Computed values

Pb$_2$(PO$_4$)I [P2$_1$/c] | DFT-r2SCAN | static relative permittivity 25.3
CsTmZnSe$_3$ [Cmcm] | r2SCAN+rVV10 and r2SCAN | position of the strongest infrared absorption band 129 cm⁻¹ | integrated molar absorption coefficient of the strongest IR band 308 km/mol | ΣI_IR 943 km/mol | wavenumber of the highest-lying longitudinal polar phonon 249 cm⁻¹